Relaxed structures from a DFT study of a Ge vacancy near the interface of pseudomorphic Si0.5Ge0.5 on Si(001)

They can include metastable forms and reference structures, such as a clean host or a free molecule. Learned potentials proposed many of the starting structures, and made any amorphous part.

A periodic cell (Ge59Si180, charge -2), relaxed in HSE06:
239
Lattice="12.174 0 0 0 12.174 0 0 0 33.1968" pbc="T T T"
Ge 7.914 0.603 0.701
Si 11.596 1.825 0.684
Si 3.048 3.024 0.739
Si 6.678 4.27 0.681
Ge 10.348 5.477 0.678
Ge 1.837 6.672 0.724
Si 5.469 7.97 0.697
Ge 9.119 9.168 0.712
Ge 0.63 10.315 0.708
Si 4.272 11.576 0.732
Ge 0.035 0.029 2.124
Si 3.665 1.213 2.123
Ge 7.265 2.462 2.127
Ge 11.012 3.638 2.118
Si 2.425 4.819 2.124
Ge 6.088 6.117 2.07
Ge 9.799 7.327 2.147
Si 1.24 8.503 2.135
Si 4.903 9.771 2.107
Si 8.493 10.972 2.142
Si 1.878 0.623 3.529
Si 5.457 1.796 3.534
Ge 9.147 3.049 3.549
Si 0.644 4.272 3.546
Ge 4.241 5.479 3.517
Si 11.654 7.891 3.538
Ge 3.068 9.159 3.525
Si 6.694 10.374 3.523
Ge 10.333 11.566 3.534
Ge 7.917 6.735 3.553
Si 6.099 0.007 4.92
Si 0.051 6.087 4.918
Si 3.662 7.314 4.918
Si 7.303 8.58 4.912
Ge 11.025 9.714 4.937
Si 2.487 11.02 4.926
Ge 9.751 1.222 5.03
Ge 1.247 2.437 4.965
Ge 4.884 3.625 4.967
Ge 8.531 4.882 5.003
Ge 5.49 7.916 6.303
Ge 9.144 9.103 6.341
Si 4.286 11.614 6.301
Si 7.867 0.626 6.356
Si 11.613 1.823 6.419
Si 3.059 3.063 6.392
Si 6.713 4.223 6.382
Ge 10.44 5.481 6.395
Ge 1.866 6.694 6.355
Ge 0.677 10.444 6.378
Ge 4.871 9.788 7.72
Ge 3.69 1.231 7.783
Si 7.287 2.421 7.753
Si 11.058 3.628 7.787
Si 2.481 4.864 7.766
Ge 6.105 6.067 7.768
Si 9.749 7.298 7.785
Ge 1.256 8.57 7.806
Ge 8.58 10.998 7.751
Si 0.064 0.064 7.851
Ge 9.172 3.014 9.106
Si 7.947 6.703 9.141
Si 5.513 1.88 9.193
Ge 0.713 4.211 9.246
Si 4.262 5.456 9.154
Ge 11.556 7.926 9.214
Ge 6.718 10.38 9.165
Si 10.416 11.564 9.172
Si 1.882 0.649 9.251
Ge 3.086 9.234 9.275
Ge 8.528 4.871 10.531
Ge 6.102 0.043 10.608
Ge 9.795 1.195 10.6
Si 4.805 3.665 10.555
Si 0.056 6.082 10.581
Ge 3.676 7.271 10.591
Ge 7.337 8.508 10.582
Si 10.972 9.787 10.596
Si 1.448 2.43 10.732
Si 2.556 11.109 10.693
Ge 6.663 4.197 11.939
Si 7.944 0.635 12.006
Ge 11.689 1.816 12.005
Ge 10.381 5.488 11.956
Si 1.83 6.644 11.981
Si 5.505 7.875 11.98
Si 9.156 9.209 11.973
Ge 0.663 10.424 11.974
Si 3.287 2.935 12.209
Ge 4.307 11.895 12.246
Si 2.406 4.823 13.336
Ge 1.245 8.502 13.348
Ge 4.915 9.76 13.292
Si 7.011 2.308 13.363
Ge 10.86 3.615 13.419
Ge 6.021 6.043 13.404
Ge 9.684 7.342 13.365
Si 8.611 11.015 13.365
Si 0.199 0.058 13.458
Si 4.721 1.622 14.236
Ge 2.21 0.743 14.745
Si 8.896 2.992 14.715
Si 0.586 4.241 14.746
Si 10.455 11.601 14.741
Si 4.154 5.428 14.794
Si 7.873 6.652 14.772
Ge 11.543 7.954 14.794
Ge 3.102 9.1 14.79
Ge 6.741 10.401 14.764
Si 5.865 0.114 15.964
Si 4.733 3.473 15.958
Ge 9.646 1.21 16.124
Si 8.438 4.818 16.122
Ge 1.174 2.428 16.182
Ge 12.148 6.048 16.17
Si 3.631 7.243 16.18
Ge 7.291 8.492 16.169
Si 10.926 9.794 16.173
Ge 2.413 10.965 16.198
Si 7.723 0.595 17.418
Si 6.557 4.173 17.394
Si 11.484 1.825 17.541
Si 3.031 3.061 17.535
Si 10.26 5.429 17.514
Si 5.428 7.877 17.547
Si 9.123 9.136 17.542
Si 4.28 11.545 17.543
Si 1.814 6.686 17.562
Si 0.554 10.345 17.556
Si 7.233 2.418 18.83
Si 6.032 6.01 18.836
Si 8.425 10.975 18.836
Si 12.114 0.004 18.897
Si 3.622 1.208 18.877
Si 10.896 3.641 18.904
Si 2.416 4.86 18.915
Si 9.707 7.281 18.876
Si 1.175 8.514 18.902
Si 4.844 9.717 18.903
Si 1.789 0.607 20.239
Si 5.438 1.819 20.243
Si 9.055 3.025 20.228
Si 0.568 4.25 20.248
Si 7.86 6.657 20.21
Si 10.265 11.567 20.22
Si 4.236 5.468 20.266
Si 11.526 7.884 20.254
Si 3.007 9.128 20.255
Si 6.663 10.323 20.257
Si 9.684 1.21 21.602
Si 1.181 2.426 21.61
Si 4.841 3.639 21.62
Si 8.478 4.854 21.6
Si 12.143 6.07 21.621
Si 3.625 7.301 21.615
Si 7.272 8.487 21.597
Si 10.899 9.733 21.584
Si 2.394 10.956 21.609
Si 6.053 12.164 21.605
Si 7.874 0.596 22.976
Si 11.522 1.817 22.962
Si 3.009 3.036 22.974
Si 6.665 4.253 22.98
Si 10.309 5.461 22.968
Si 1.799 6.686 22.976
Si 5.451 7.906 22.976
Si 9.095 9.106 22.965
Si 0.559 10.342 22.955
Si 4.227 11.562 22.969
Si 3.624 1.213 24.335
Si 7.279 2.426 24.34
Si 10.927 3.641 24.334
Si 2.41 4.863 24.339
Si 6.061 6.081 24.341
Si 9.714 7.29 24.335
Si 1.183 8.52 24.326
Si 4.844 9.737 24.332
Si 8.491 10.94 24.329
Si 12.138 12.167 24.328
Si 1.796 0.605 25.691
Si 5.453 1.821 25.699
Si 9.107 3.033 25.703
Si 0.582 4.257 25.697
Si 4.237 5.471 25.702
Si 7.891 6.687 25.703
Si 11.541 7.906 25.698
Si 3.015 9.128 25.688
Si 6.67 10.34 25.699
Si 10.318 11.555 25.696
Si 9.721 1.209 27.066
Si 1.199 2.434 27.059
Si 4.854 3.647 27.065
Si 8.505 4.861 27.066
Si 12.156 6.085 27.065
Si 3.629 7.303 27.055
Si 7.286 8.516 27.063
Si 10.936 9.735 27.063
Si 2.416 10.956 27.053
Si 6.069 12.17 27.06
Si 7.893 0.605 28.427
Si 11.554 1.822 28.425
Si 3.029 3.042 28.425
Si 6.682 4.252 28.431
Si 10.333 5.474 28.429
Si 1.811 6.697 28.427
Si 5.458 7.905 28.419
Si 9.111 9.129 28.429
Si 0.596 10.349 28.42
Si 4.243 11.563 28.42
Si 0.005 0.002 29.789
Si 3.643 1.217 29.787
Si 7.292 2.427 29.799
Si 10.953 3.649 29.791
Si 2.433 4.873 29.79
Si 6.072 6.082 29.788
Si 9.722 7.302 29.79
Si 1.211 8.531 29.787
Si 4.859 9.735 29.776
Si 8.511 10.961 29.794
Si 11.555 7.919 31.14
Si 6.678 10.349 31.146
Si 10.351 11.575 31.143
Si 1.832 0.605 31.164
Si 5.46 1.827 31.162
Si 9.127 3.038 31.153
Si 0.616 4.254 31.151
Si 4.256 5.479 31.166
Si 7.893 6.696 31.154
Si 3.045 9.133 31.152
Si 9.772 1.226 32.519
Si 1.24 2.437 32.531
Si 4.849 3.649 32.539
Si 8.487 4.858 32.504
Si 0.008 6.093 32.484
Si 3.672 7.321 32.522
Si 7.279 8.527 32.512
Si 10.956 9.749 32.495
Si 2.476 10.96 32.527
Si 6.058 12.167 32.514

A periodic cell (Ge59Si180, charge -1, net moment 1 μB), relaxed in HSE06:
239
Lattice="12.174 0 0 0 12.174 0 0 0 33.1968" pbc="T T T"
Ge 7.896 0.6 0.688
Si 11.578 1.818 0.672
Si 3.031 3.022 0.73
Si 6.659 4.27 0.666
Ge 10.332 5.472 0.661
Ge 1.821 6.67 0.714
Si 5.451 7.971 0.683
Ge 9.103 9.166 0.696
Ge 0.616 10.311 0.697
Si 4.257 11.575 0.724
Ge 6.06 6.115 2.049
Ge 0.011 0.02 2.111
Si 3.639 1.209 2.112
Ge 7.234 2.458 2.106
Ge 10.983 3.629 2.097
Si 2.399 4.816 2.112
Ge 9.774 7.32 2.123
Si 1.214 8.498 2.124
Si 4.881 9.767 2.095
Si 8.466 10.964 2.123
Si 1.849 0.618 3.515
Si 5.43 1.793 3.518
Ge 9.111 3.048 3.521
Si 0.61 4.262 3.522
Ge 4.216 5.477 3.498
Ge 7.886 6.737 3.523
Si 11.62 7.881 3.518
Ge 3.043 9.156 3.508
Si 6.67 10.367 3.51
Ge 10.303 11.553 3.51
Ge 1.207 2.432 4.945
Ge 4.851 3.622 4.946
Si 0.008 6.07 4.89
Si 3.633 7.31 4.897
Si 7.275 8.569 4.897
Ge 10.971 9.695 4.915
Si 2.447 11.009 4.908
Si 6.065 12.173 4.899
Ge 9.705 1.213 4.987
Ge 8.485 4.884 4.966
Si 7.834 0.615 6.328
Ge 1.828 6.674 6.31
Ge 5.463 7.902 6.284
Ge 9.1 9.09 6.345
Ge 0.621 10.424 6.339
Si 4.25 11.601 6.275
Si 11.551 1.822 6.372
Si 3.023 3.06 6.365
Si 6.679 4.223 6.357
Ge 10.378 5.489 6.359
Ge 3.642 1.219 7.745
Si 7.259 2.415 7.713
Si 10.976 3.631 7.729
Si 2.45 4.863 7.738
Ge 4.837 9.774 7.691
Ge 8.519 10.994 7.745
Si 12.147 0.047 7.781
Ge 6.069 6.054 7.757
Si 9.704 7.281 7.79
Ge 1.192 8.534 7.751
Si 1.788 0.615 9.142
Si 5.485 1.869 9.135
Ge 9.121 3.011 9.094
Ge 0.623 4.24 9.149
Si 4.227 5.444 9.147
Si 7.898 6.689 9.152
Ge 11.522 7.912 9.209
Ge 3.031 9.167 9.189
Ge 6.656 10.383 9.169
Si 10.356 11.559 9.161
Si 4.768 3.621 10.518
Ge 8.471 4.847 10.546
Si 2.461 11.043 10.535
Ge 6.014 0.064 10.604
Ge 9.714 1.184 10.598
Si 1.29 2.424 10.553
Si 0.029 6.063 10.572
Ge 3.651 7.265 10.582
Ge 7.296 8.515 10.579
Si 10.93 9.78 10.58
Ge 10.35 5.474 11.95
Ge 0.65 10.383 11.932
Si 7.862 0.628 12.024
Ge 11.643 1.795 11.971
Si 3.12 2.781 11.971
Ge 6.579 4.202 11.962
Si 1.838 6.562 11.976
Si 5.451 7.964 11.984
Si 9.126 9.208 11.964
Ge 4.037 12.036 12.072
Si 2.438 4.685 13.306
Ge 1.262 8.463 13.323
Ge 4.849 9.925 13.259
Si 0.277 0.06 13.404
Si 7.022 2.335 13.42
Ge 10.869 3.604 13.411
Ge 6.002 6.103 13.399
Ge 9.684 7.345 13.357
Si 8.632 11.031 13.361
Ge 2.36 0.757 14.714
Si 0.608 4.223 14.736
Ge 6.745 10.425 14.741
Si 10.517 11.616 14.723
Si 5.07 1.697 14.815
Si 8.931 3.006 14.75
Si 4.166 5.401 14.774
Si 7.878 6.665 14.77
Ge 11.561 7.95 14.779
Ge 3.116 9.098 14.771
Ge 9.721 1.216 16.131
Si 8.479 4.849 16.137
Si 6.034 0.03 16.182
Ge 1.271 2.436 16.166
Si 4.821 3.616 16.163
Ge 0.012 6.049 16.157
Si 3.651 7.233 16.162
Ge 7.302 8.515 16.159
Si 10.969 9.804 16.157
Ge 2.486 10.969 16.19
Si 7.875 0.602 17.534
Si 11.567 1.826 17.536
Si 6.666 4.242 17.509
Si 10.31 5.444 17.517
Si 5.45 7.878 17.542
Si 9.158 9.152 17.529
Si 0.596 10.375 17.545
Si 3.055 3.085 17.606
Si 1.842 6.7 17.559
Si 4.304 11.531 17.613
Si 12.159 0.011 18.91
Si 3.658 1.217 18.919
Si 7.297 2.436 18.892
Si 10.95 3.648 18.897
Si 6.079 6.065 18.898
Si 9.744 7.299 18.873
Si 1.214 8.534 18.895
Si 4.875 9.695 18.937
Si 8.503 10.952 18.897
Si 2.435 4.895 18.95
Si 7.914 6.691 20.243
Si 1.82 0.613 20.268
Si 5.481 1.827 20.273
Si 9.124 3.039 20.259
Si 0.594 4.267 20.272
Si 4.268 5.485 20.291
Si 11.562 7.905 20.251
Si 3.03 9.126 20.277
Si 6.701 10.323 20.279
Si 10.329 11.568 20.261
Si 9.726 1.216 21.627
Si 1.207 2.437 21.627
Si 4.87 3.65 21.638
Si 8.52 4.871 21.616
Si 12.165 6.09 21.631
Si 3.647 7.308 21.642
Si 7.311 8.503 21.632
Si 10.945 9.733 21.613
Si 2.424 10.959 21.629
Si 6.085 12.165 21.623
Si 7.905 0.603 22.989
Si 11.555 1.825 22.986
Si 3.035 3.044 22.987
Si 6.698 4.263 22.988
Si 10.339 5.479 22.987
Si 1.818 6.693 22.992
Si 5.478 7.914 22.993
Si 9.131 9.122 22.989
Si 0.595 10.345 22.981
Si 4.255 11.566 22.984
Si 3.644 1.217 24.344
Si 7.3 2.433 24.347
Si 10.948 3.652 24.347
Si 1.206 8.523 24.346
Si 4.865 9.741 24.346
Si 8.516 10.951 24.346
Si 12.162 12.172 24.345
Si 2.426 4.867 24.35
Si 6.082 6.085 24.351
Si 9.735 7.3 24.354
Si 1.816 0.61 25.702
Si 5.471 1.827 25.703
Si 9.124 3.041 25.71
Si 0.599 4.263 25.709
Si 4.254 5.475 25.708
Si 7.907 6.693 25.713
Si 11.559 7.913 25.713
Si 3.035 9.132 25.702
Si 6.689 10.347 25.708
Si 10.338 11.563 25.709
Si 6.078 0 27.064
Si 9.731 1.216 27.072
Si 1.209 2.437 27.066
Si 4.863 3.649 27.068
Si 8.514 4.864 27.072
Si 12.166 6.088 27.073
Si 3.64 7.304 27.062
Si 7.295 8.52 27.069
Si 10.946 9.74 27.073
Si 2.427 10.959 27.061
Si 7.899 0.609 28.428
Si 11.561 1.826 28.429
Si 3.036 3.045 28.427
Si 6.687 4.255 28.432
Si 10.339 5.476 28.432
Si 1.819 6.7 28.431
Si 5.465 7.907 28.422
Si 9.117 9.132 28.432
Si 0.604 10.353 28.423
Si 4.25 11.567 28.422
Si 0.004 0.004 29.789
Si 3.641 1.218 29.786
Si 7.289 2.427 29.797
Si 10.951 3.65 29.792
Si 2.431 4.873 29.789
Si 6.069 6.081 29.786
Si 9.72 7.302 29.789
Si 1.209 8.532 29.786
Si 4.858 9.735 29.774
Si 8.508 10.962 29.792
Si 9.121 3.036 31.147
Si 0.611 4.253 31.147
Si 7.887 6.696 31.148
Si 11.551 7.919 31.135
Si 3.04 9.135 31.147
Si 6.672 10.35 31.141
Si 10.346 11.574 31.138
Si 1.828 0.606 31.162
Si 5.454 1.828 31.158
Si 4.249 5.48 31.162
Si 9.757 1.221 32.51
Si 1.227 2.434 32.525
Si 4.832 3.648 32.531
Si 8.473 4.854 32.493
Si 12.17 6.091 32.476
Si 3.657 7.32 32.513
Si 7.265 8.524 32.502
Si 10.945 9.747 32.487
Si 2.465 10.958 32.521
Si 6.044 12.165 32.506
